First-principles data

Crystal  Space group  System  Theory  Remark  Result
ZrS3  -  2D slab  DFT-HSE06  -  EA 4.60 eV
Ti9GeTe17  R3m  -  OFR2  -  electronic density of states near the Fermi level (within about 0.4 eV) 0.475 states/eV per atom
IrPd3Al4  R3, No. 146  Ga replacing Al (next to 6 Al, 2 Ir and 5 Pd), 1 out of 16  DFT-r2SCAN  -  energy of substitution 0.66 eV
NiAu5In4  P-1  Ga substituting for In (next to 4 Au and 2 Ni), 1 in 12  DFT-r2SCAN  -  energy of substitution 0.15 eV
Zr4NbN5  R-3m, No. 166  neutral C in an interstitial position, 30-site supercell, all Δμ = 0 relative to the elemental phases  DFT-HSE06  doubtful: it includes the strain energy of another functional's geometry  E_form 3.72 eV
CeZn5  P6/mmm, No. 191  neutral H in an interstitial position, 36-atom supercell, Ce-rich conditions  DFT-PBEsol  -  E_form -0.22 eV
CdZn4Te5  I-4  -  DFT-r2SCAN  -  a-axis length 9.797 angstrom; c-axis length 6.206 angstrom
IrRh4  R-3m  (10-11) surface, 4.6 Å film  PET-OMAD-S (machine-learned potential)  -  surface energy σ 2.55 J/m2